DFT (r2SCAN) gives NbRhIr2 (P4/mmm) (remark: without LO-TO splitting) a highest-frequency Γ mode without LO–TO splitting of 205 cm⁻¹.